First-principles data

compound, space group, system, method, remark, result, lab value
ordered MgSi₀.₇₅Ge₀.₂₅P₀.₅As₁.₅, P1, -, HSE06, -, excess enthalpy over a mechanical mixture of C2 Mg₂Si₂PAs₃ and C2 Mg₂Ge₂PAs₃ 0.581 meV atom⁻¹, -
Ti2Te3, C2/m, "(100) surface, 12.0 Å film", LDA, -, mean density of states in a window of roughly ±0.2 eV centred on EF 0.868 states/eV per atom, -
TaYO₄, Pmn2₁, "neutral v_O defect (3-fold site), calculated in a cell of 24 atoms", HSEsol, -, theoretical max. energy gap near EF 3.994 eV; theoretical energy gap between occupied and unoccupied states 0.532 eV, undoped TaYO4 (phase not stated): optical gap 5.0 eV (luminescence excitation spectrum)
FeLiAs₂O₇, C2, "Bi_As defect, on 1 of 6 sublattice sites", r2SCAN, -, total spin moment per cell 15 μB; largest atomic spin magnetic moment 4.146 μB, -
Sr₃SSe₂, P-3m1, -, vdW-DF3-opt1, doubtful: it includes the strain energy of another functional's geometry, enthalpy of formation -2.2 eV atom⁻¹, -
AlCu₂Ta, P4/mmm, "(110) surface, d_slab = 4.0 Å", PET-OMat-S (machine-learned potential), -, surface energy per unit area 1.6 J m⁻², -
Pd₃Pt₂, I4/mmm, "Li_Pd defect (next to 8 Pd and 4 Pt), on 1 of 15 sublattice sites", r2SCAN+SOC, doubtful: it includes the strain energy of another functional's geometry, energy of substitution -1.2 eV, -
orthorhombic PdGe, -, "(110) surface, d_slab = 6.1 Å", HSE06, -, work function φ 4.6 eV, -
Cr2InCl6, P-31m, "(11-20) surface, 9.3 Å film", HSE06, doubtful: the gap is so narrow that the bands may be crossed or inverted, theoretical bandgap energy 0.1 eV, -
IrO₂, P4₂/mnm, -, TM, -, mean density of states in a window of roughly ±0.4 eV centred on EF 0.476 states/eV per atom, -
Sc₆TeO₁₂, R-3, "Pb_Sc defect, on 1 of 12 sublattice sites", PBEsol, doubtful: the cell isn't fully relaxed, energy of substitution 7.9 eV, -
ordered Al₂Te₀.₅S₁.₅Se, Cm, -, HSE06, -, theoretical bandgap energy 3.3 eV, -
L12 Pt₃Ti, -, "Pd_Ti defect, on 1 of 8 sublattice sites", PBEsol, doubtful, mean density of states in a window of roughly ±0.4 eV centred on EF 0.578 states/eV per atom, -
Sn₂ZnPt₉, P4/mmm, "Bi_Sn defect, on 1 of 8 sublattice sites", HSE06, doubtful: it includes the strain energy of another functional's geometry, energy of substitution 1.2 eV, -
Ru₂Cr, C2/m, "(100) surface, d_slab = 4.6 Å", v2-sregTM, -, mean density of states in a window of roughly ±0.2 eV centred on EF 1.252 states/eV per atom, -
MnFrBr₃, P6₃/mmc, "Te_Br defect, on 1 of 18 sublattice sites", MS0, not the ground state, total spin moment per cell 29 μB; largest atomic spin magnetic moment 4.529 μB, -